r²SCAN predicts that AuCuGe4P4 (P2/c, monoclinic) has a density of states within about 0.4 eV of the Fermi level of 0.298 states/eV per atom. GGA-PBEsol predicts that Cr substituting for Mn (Cr(Mn)) in YMn2Si2 (I4/mmm, tetragonal) (1 in 10) has a density of states within about 0.4 eV of the Fermi level of 0.671 states/eV per atom, a spin polarisation near the Fermi level of 2.29 %, a net spin moment of the cell of 16.25 μB and a largest spin moment on one atom of 1.796 μB. r²SCAN predicts that Cr2Ti2WC5 (R-3m, rhombohedral) has a density of states within about 0.4 eV of the Fermi level of 0.382 states/eV per atom, a spin polarisation near the Fermi level of 36.95 % and a largest spin moment on one atom of 1.986 μB. GGA-PBEsol gives Al substituting for Zn (Al(Zn)) in CaMgYZn (F-43m, cubic) (1 in 8) a density of states within about 0.4 eV of the Fermi level of 0.730 states/eV per atom. HSE gives VPt14Zn (P4/mmm, tetragonal) a density of states within about 0.4 eV of the Fermi level of 0.778 states/eV per atom. HSE06+D3(BJ) gives Li substituting for Nb (Li(Nb)) (site 1 of 2) in niobium diselenide (NbSe2) (P63/mmc, hexagonal) (1 in 12) a density of states within about 0.4 eV of the Fermi level of 0.489 states/eV per atom. AM05 gives Pd substituting for Pt (site 2 of 4) in Ca2HfPt7P3 (F222) (1 in 14) a density of states within about 0.4 eV of the Fermi level of 0.339 states/eV per atom. GGA-PBEsol predicts that Mn substituting for Ir (Mn(Ir)) in IrCoPt (I4mm, tetragonal) (1 in 18) has a density of states within about 0.4 eV of the Fermi level of 1.245 states/eV per atom, a spin polarisation near the Fermi level of 0.54 % and a largest spin moment on one atom of 2.994 μB.